Computed values

* Pd2Ag3LiH4 (Amm2): r2SCAN (remark: doubtful) mean distance from Li to its nearest neighbour 2.118 Å